First-principles data

When a top Cu atom (originally bonded to 4 Cl) on CuCl2(001) slab (1.67 nm^2 surface supercell) is calculated with r2SCAN+rVV10 (remark: a lower magnetic state may exist), the net Bader charge on the Cu atom is 1.01 e and the minimum Cu-surface bond length is 2.28 Å.

When Cu on the Sr site in cubic strontium titanium oxide is calculated with DFT-r2SCAN, the copper Bader net charge at a total defect charge of +1 is 1.26 e, the copper Bader net charge at a total defect charge of 0 is 1.12 e and the copper Bader net charge at a total defect charge of -1 is 0.76 e.

When interstitial Cu in α-Ga2O3 in R-3c is calculated with DFT-r2SCAN, the copper Bader net charge at a total defect charge of +3 is 1.36 e, the copper Bader net charge at a total defect charge of +2 is 1.12 e and the copper Bader net charge at a total defect charge of +1 is 0.68 e.

When interstitial Cu in orthorhombic hafnium zirconate (HfZrO4) in Cmmm is calculated with DFT-r2SCAN, the copper Bader net charge at a total defect charge of +2 is 1.10 e and the copper Bader net charge at a total defect charge of +1 is 0.67 e.

When Cu on Si's site in α-quartz SiO2 in P3221 is calculated with DFT-r2SCAN, the copper Bader net charge at a total defect charge of +1 is 1.55 e, the copper Bader net charge at a total defect charge of 0 is 1.57 e, the copper Bader net charge at a total defect charge of -1 is 1.51 e and the copper Bader net charge at a total defect charge of -2 is 1.27 e.

When Cu on the Si site in zinc-blende GeSi in F-43m is calculated with DFT-r2SCAN, the copper Bader net charge at a total defect charge of -1 is -0.12 e and the copper Bader net charge at a total defect charge of -2 is -0.12 e.

When the added Cu atom (originally bonded to 3 Cu) carrying 1 Cl and 1 PMe3 on Cu(111) with one atom added on the surface (1.37 nm^2 surface supercell) is calculated with r2SCAN+rVV10, the net Bader charge on the Cu atom is 0.28 e, the Q_Bader(ligands, total) is -0.34 e, the Δz(Cu), outward positive is 0.10 Å, the minimum Cu-surface bond length is 2.44 Å and the remaining back-bond count of the Cu atom to the surface is 3.

When a top Cu atom (originally bonded to 3 Cl) on CuCl(110) slab (1.60 nm^2 surface supercell) is calculated with r2SCAN+rVV10 (remark: the whole slab distorted, so it may not be the real surface), the net Bader charge on the Cu atom is 0.62 e and the minimum Cu-surface bond length is 2.23 Å.

When Cu on the Si site in 3C-carborundum in F-43m is calculated with DFT-r2SCAN, the copper Bader net charge at a total defect charge of 0 is 0.69 e, the copper Bader net charge at a total defect charge of -1 is 0.67 e and the copper Bader net charge at a total defect charge of -2 is 0.61 e.

We ran DFT-r2SCAN on interstitial Cu in wurtzite ZnO in P63mc and found that its copper Bader net charge at a total defect charge of +2 is 0.95 e and its copper Bader net charge at a total defect charge of +1 is 0.59 e.

We ran r2SCAN+rVV10 on Cu on the Mo site in rhombohedral molybdenum(IV) sulfide and found that its copper Bader net charge at a total defect charge of 0 is 0.67 e, its copper Bader net charge at a total defect charge of -1 is 0.67 e and its copper Bader net charge at a total defect charge of -2 is 0.64 e.

We ran DFT-r2SCAN on Cu on the Zr site in orthorhombic zirconium oxide (ZrO2) in Pca21 and found that its copper Bader net charge at a total defect charge of +4 is 1.39 e, its copper Bader net charge at a total defect charge of +3 is 1.36 e, its copper Bader net charge at a total defect charge of +1 is 1.44 e, its copper Bader net charge at a total defect charge of -1 is 1.45 e, its copper Bader net charge at a total defect charge of -2 is 1.24 e and its copper Bader net charge at a total defect charge of -3 is 0.76 e.

We ran r2SCAN+rVV10 on Cu on the As site in α-arsenic(III) selenide (site 4e (3 × Se, mean bond length 2.43 Å)) and found that its copper Bader net charge at a total defect charge of +2 is 0.45 e, its copper Bader net charge at a total defect charge of 0 is 0.46 e and its copper Bader net charge at a total defect charge of -2 is 0.37 e.

When interstitial Cu in rutile stannic oxide in P42/mnm is calculated with DFT-r2SCAN, the copper Bader net charge at a total defect charge of +2 is 1.12 e and the copper Bader net charge at a total defect charge of +1 is 0.71 e.

We ran DFT-r2SCAN on interstitial Cu in fluorite cerium(IV) oxide and found that its copper Bader net charge at a total defect charge of +3 is 1.15 e, its copper Bader net charge at a total defect charge of +2 is 1.04 e and its copper Bader net charge at a total defect charge of +1 is 0.75 e.

We ran r2SCAN+rVV10 on interstitial Cu in zinc-blende InSb in F-43m and found that its copper Bader net charge at a total defect charge of +1 is 0.08 e.

We ran DFT-r2SCAN on Cu on the Li site in ferroelectric LN in R3c and found that its copper Bader net charge at a total defect charge of +4 is 1.58 e, its copper Bader net charge at a total defect charge of +3 is 1.52 e, its copper Bader net charge at a total defect charge of +2 is 1.48 e, its copper Bader net charge at a total defect charge of +1 is 1.26 e and its copper Bader net charge at a total defect charge of 0 is 0.84 e.

When Cu on the Al site in monoclinic Al3YN4 in Cm (ordered-alloy cell, site 2a, N coordination number 4, mean interatomic distance to these N atoms 1.96 Å) is calculated with DFT-r2SCAN, the copper Bader net charge at a total defect charge of +4 is 0.78 e, the copper Bader net charge at a total defect charge of +3 is 0.71 e, the copper Bader net charge at a total defect charge of -1 is 0.76 e and the copper Bader net charge at a total defect charge of -2 is 0.43 e.

We ran r2SCAN+rVV10 on Cu on the Bi site in rhombohedral bismuth(III) telluride in R-3m and found that its copper Bader net charge at a total defect charge of -2 is 0.21 e.

We ran DFT-r2SCAN on Cu on the Zn site in zinc-blende ZnSe in F-43m and found that its copper Bader net charge at a total defect charge of -1 is 0.40 e.

We ran r2SCAN+rVV10 on a top Cu atom (originally bonded to 3 O) carrying 2 acac (the surface has 2 H on its O atoms) on clean CuO(111) (1.39 nm^2 surface supercell) (remark: a state may be metastable; crowded by its periodic images; r2SCAN+rVV10 distorts this crystal's cell) and found that its net Bader charge on the Cu atom is 1.16 e, its Q_Bader(ligands, total) is -1.38 e, its Δz(Cu), outward positive is 0.21 Å, its minimum Cu-surface bond length is 1.91 Å and its remaining back-bond count of the Cu atom to the surface is 3.

When interstitial Cu in rhombohedral antimony tritelluride in R-3m is calculated with r2SCAN+rVV10, the copper Bader net charge at a total defect charge of +1 is 0.21 e.

We ran DFT-r2SCAN on Cu on B's site in BN in F-43m and found that its copper Bader net charge at a total defect charge of +1 is 1.09 e, its copper Bader net charge at a total defect charge of 0 is 1.05 e, its copper Bader net charge at a total defect charge of -1 is 0.91 e and its copper Bader net charge at a total defect charge of -2 is 0.64 e.